| compound | symmetry | system | functional | remark | E_f [eV] |
|---|---|---|---|---|---|
| orthorhombic Ca₂MgSbBi | Cmc2₁, #36 | neutral Mg vacancy (V_{Mg}), 30-atom simulation cell, with respect to the elemental phases | DFT-PBEsol | - | 1.86 |
| monoclinic LiMgFeO₃ | C2, #5 | neutral Mg vacancy (V_{Mg}), 36-atom simulation cell, with respect to the elemental phases | DFT-PBEsol | - | 4.35 |
| pyrite-type PdN₂ | - | neutral Pd vacancy (V_{Pd}), palladium-rich, 48 atoms/cell | r2SCAN+D3(BJ)-ATM | doubtful | -0.05 |
| orthorhombic Hf₃P | Cmcm, #63 | neutral H interstitial (Hᵢ), hafnium-rich, 24 atoms/cell | DFT-HSE06 | doubtful: it includes the strain energy of another functional's geometry | -0.50 |
| InGaF6 | P-31c | neutral O interstitial, 48-atom cell, from the pure elements | SevenNet-0 (machine-learned potential) | - | 2.53 |
| In3PAs2 | P21 | neutral As vacancy (site 2 of 2), 24-atom cell, from the pure elements | PET-OMat-S+D3(BJ) (machine-learned potential) | - | 2.12 |
| In7As5Sb2 | Immm | neutral As vacancy (site 1 of 3), 28-atom cell, from the pure elements | DFT-HSE06 | doubtful: it includes the strain energy of another functional's geometry | -0.23 |
| Cs2Al2P2O9 | P-1 | neutral O vacancy (site 4 of 5), 45-atom cell, from the pure elements | DFT-PBEsol | - | 4.22 |
| tetragonal Sc₂TiMnSi₂ | P4̄m2, #115 | neutral H interstitial (Hᵢ), 24-atom simulation cell, with respect to the elemental phases | DFT-PBEsol | - | -0.80 |
| monoclinic Hf₃TaNb₃C₇ | Cm, #8 | neutral C vacancy (V_{C}) (site 7 of 7), 42-atom simulation cell, with respect to the elemental phases | OFR2 | doubtful: it includes the strain energy of another functional's geometry | 0.21 |
| hexagonal Eu₂Ag₂PAs | P6̄m2, #187 | neutral Ag vacancy (V_{Ag}) (next to 3 P), 24-atom simulation cell, with respect to the elemental phases | DFT-PBEsol | - | 0.06 |
| rhombohedral Zr₄Co₇Ge₃Si₃ | R3m, #160 | neutral Co vacancy (V_{Co}) (6-fold site), 34-atom simulation cell, with respect to the elemental phases | DFT-HSE06 | doubtful: it includes the strain energy of another functional's geometry | 2.18 |
| orthorhombic Pd₃Cu₃Ga₂ | Pmmm, #47 | neutral Pd antisite on the Ga site (Pd_{Ga}), 32-atom simulation cell, with respect to the elemental phases | DFT-r2SCAN | - | 0.65 |
| tetragonal Sr₂Rh₄NiSb₃ | P4̄m2, #115 | neutral Sb vacancy (V_{Sb}) (4-fold site), 30-atom simulation cell, with respect to the elemental phases | DFT-HSE06 | doubtful: it includes the strain energy of another functional's geometry | 2.77 |
| tetragonal SrCaMnO₄ | I4mm, #107 | neutral Mn antisite on the Sr site (Mn_{Sr}), 28-atom simulation cell, with respect to the elemental phases | DFT-r2SCAN | - | 3.72 |
| orthorhombic YGa₄Al | Pmma, #51 | neutral Al interstitial (Alᵢ), 48-atom simulation cell, with respect to the elemental phases | DFT-HSE06 | doubtful: it includes the strain energy of another functional's geometry | 0.24 |